According to r²SCAN+rVV10//rev-vdW-DF2, CHCCHC* → CCHC* + CH* on Rh(111) (remark: not checked against measurements; the slab's lower magnetic state isn't used) has a ΔE_r (each adsorbed species calculated separately) of 0.02 eV.